DFT results

| crystal | symmetry | functional | reflectivity at 450 nm [%] | reflectivity at 550 nm [%] | reflectivity at 633 nm [%] | reflectivity at 650 nm [%] |
|---|---|---|---|---|---|---|
| Zr₅TaSb₂ | I4/mcm | DFT (r2SCAN) | 47 | 53 | 55 | 54 |